GaAlAs<sub>2</sub>:Si (P-4m2, [Si] = 6.8×10²⁰ cm⁻³, 3.12% of As sites), ordered alloy, periodic array of neutral dopants, at the undoped r2SCAN lattice, no spin-orbit coupling by HSE06 on r²SCAN geometries (remark: not checked against measurements) -> impurity scattering potential for holes (rms matrix element times cell volume) at q = 0.55 Å⁻¹ and 0.21 eV from the valence band edge 12 eV Å³